Calculated properties

[DFT-PBEsol] HfZrO4 (hafnium zirconate) [No. 11]: average distance from the Zr site to its 5 nearest neighbors = 2.097 Å
[DFT-PBEsol] PbZrTa2Se8 [No. 8]: average distance from the Zr site to its 5 nearest neighbors = 2.601 Å